First-principles data

Task: estimate the r²SCAN result for the recoil ejection of H from the surface of pristine W(110) after an uptake of 28.3 H atoms nm⁻² (kick along the outward normal to the H atom, which has 1 H-W bond to the surface and is outermost, 0.85 nm² cell at 0 K).
Answer: H–W internuclear separation for the bond holding it to the surface before the recoil is applied 1.73 Å, Bader charge on the kicked H atom before the kick -0.17 e and average net atomic charge (Bader) per W atom bonded to it before the recoil is applied 0.55 e